Calculated properties

Within rev-vdW-DF2, In2GaTe2S (P4mm) (3 GPa) is found to have a reflectance at 589 nm of 40.65 %, a refractive index at 589 nm of 3.301, an extinction coefficient at 589 nm of 1.936, a refractive index at 193 nm of 0.897 and an extinction coefficient at 193 nm of 2.127.